DFT results

* Pd<sub>5</sub>Mn<sub>2</sub>Mg in #12: r2SCAN+rVV10 density of states within about 0.4 eV of the Fermi energy 0.308 states/eV per atom, largest local spin magnetic moment μ<sub>spin</sub> 4.199 Bohr magnetons